Computed values

half-Heusler PtTiGe, point defect Ni_{Ti}, 1/8 substitution by r²SCAN => lattice parameter a 5.940 Å, ⟨d⟩ from the doped site to its 4 NNs 2.562 Å, atomic volume change ΔΩ/Ω0 -0.489 %
Pt2ZrMg (Cmcm, no. 63) by r²SCAN => lattice parameter a 4.362 Å, length of lattice vector b 7.552 Å, c-axis length 8.666 Å, density ρ 11.77 g/cm3, mean NN distance 2.696 Å, average distance from Pt to its 11 nearest neighbors 2.832 Å
ScAg3Al2 (P63/mmc), Ta substituting for Sc, 1 in 6 by r²SCAN => lattice parameter a 4.495 Å, c-axis length 11.93 Å, ⟨d⟩ from the doped site to its 14 NNs 2.993 Å, atomic volume change ΔΩ/Ω0 -0.901 %
Ga2Zn3Ge3N8 (Cmm2, no. 35), point defect Cd_{Ga} (site 1 of 2), 1/4 substitution by r²SCAN => lattice parameter a 6.370 Å, length of lattice vector b 6.338 Å, c-axis length 9.331 Å, ⟨d⟩ from the doped site to its 4 NNs 2.198 Å, atomic volume change ΔΩ/Ω0 1.841 %
Al3Y2 (Cmcm, no. 63) by r²SCAN => lattice parameter a 3.637 Å, length of lattice vector b 27.43 Å, c-axis length 4.494 Å, density ρ 3.833 g/cm3, mean NN distance 2.823 Å, average distance from Al to its 2 nearest neighbors 2.629 Å
SrAgO2 (P4/mmm), Mn substituting for Ag, 1 in 8 by r²SCAN => lattice parameter a 4.190 Å, c-axis length 3.353 Å, ⟨d⟩ from the doped site to its 4 NNs 1.897 Å, atomic volume change ΔΩ/Ω0 -0.655 %
GeSi11 (C222, no. 21) by r²SCAN => lattice parameter a 5.460 Å, length of lattice vector b 16.38 Å, c-axis length 5.461 Å
ZrTl2Cl4Br2 (C2/m, no. 12), point defect I_{Br}, 1/8 substitution by HSE => lattice parameter a 13.45 Å, length of lattice vector b 7.263 Å, c-axis length 7.631 Å, avg. dopant–NN distance 2.924 Å, atomic volume change ΔΩ/Ω0 1.552 %